DFT results

crystal & symmetry & system & theory & remark & result \\
\hline
cubic zinc sulphide & - & chlorine-on-sulfur substitution neighboring a hydrogen interstitial, charge 0, atom: Zn with 1 H at 1.70 Å, 3 S at 2.33 to 2.48 Å and 1 Cl at 2.79 Å, 1.7 Å from the defect & r2SCAN & - & ground-state Bader charge of Zn 0.95 e; defect-induced change in the Bader charge on zinc 0.01 e \\
tantalum hemicarbide & No. 164 & zinc-on-carbon substitution & r2SCAN & - & Zn Bader charge -1.12 e; μ(Zn) 0 μ_B; relaxation volume 11.2 Å^3; shortest zinc-tantalum distance 2.38 Å \\
interstitially incorporated Zn in amorphous Cu50Ta50 & - & largest-void insertion with ionic relaxation, mean of the per-site values & r2SCAN & a learned potential made the glass & Bader charge of Zn at the transition state of the easiest hop -0.20 e; Bader atomic volume of Zn at the saddle point of the lowest-barrier jump 13.6 Å^3; local magnetic moment of Zn at the transition state of the lowest-barrier jump 0 μ_B; first-neighbor distance of Zn at the saddle of the hop with the lowest activation energy 2.28 Å \\
Ta2N & P-31m & Zn on Ta's site & r2SCAN & - & Zn Bader charge 0.31 e; μ(Zn) 0 μ_B; relaxation volume -0.5 Å^3; shortest zinc-nitrogen distance 2.28 Å; shortest zinc-tantalum distance 2.81 Å \\
3C-gallium(III) phosphide & - & oxygen-on-phosphorus substitution neighboring a zinc-on-gallium substitution, charge 0, atom: Zn with 3 P at 2.29 Å, part of the defect & r2SCAN & - & ground-state Bader charge of Zn 0.63 e \\
titanium disilicide & No. 63 & zinc-on-silicon substitution, lowest-energy inequivalent site & r2SCAN & - & Zn Bader charge -0.15 e; μ(Zn) 0 μ_B; relaxation volume 0.7 Å^3; shortest zinc-silicon distance 2.50 Å; shortest zinc-titanium distance 2.72 Å \\
titanium monosilicide & No. 62 & zinc-on-silicon substitution & r2SCAN & - & Zn Bader charge -0.95 e; μ(Zn) 0 μ_B; relaxation volume 2.7 Å^3; shortest zinc-silicon distance 2.37 Å; shortest zinc-titanium distance 2.60 Å \\
hydroxylated w-ZnO(0001) with a bridging OH coverage of 5.6 nm⁻² & - & surface Zn atom (bonded to 3 O, and to N of the adsorbate; 1.1 Å below the adsorbate-free surface's top heavy atom) beside the adsorbed product of the step O-H* + Sn(iPr)(NMe2)3 → O-Sn(iPr)(NMe2)2* + HNMe2, coverage = 0.92/nm2 & r²SCAN on r²SCAN+rVV10 geometries & the slab has an unscreened polarization field; the product may have lower forms & Bader charge on Zn in the ground state 1.27 e; Bader charge of Zn with the core hole (hole charge included) 1.84 e \\
ZrC & Fm-3m & interstitial Zn & r2SCAN & - & Zn Bader charge 0.42 e; μ(Zn) 0 μ_B; relaxation volume 17.3 Å^3; shortest zinc-carbon distance 2.05 Å; shortest zinc-zirconium distance 2.35 Å \\
β-Ga2O3 & C2/m & Zn on Ga's site next to interstitial Li, charge 0, on the Ga site with 6 O at 1.94 to 2.07 Å, atom: Zn with 6 O at 1.91 to 2.29 Å and 1 Li at 2.25 Å, part of the defect & r2SCAN & - & ground-state Bader charge of Zn 1.35 e \\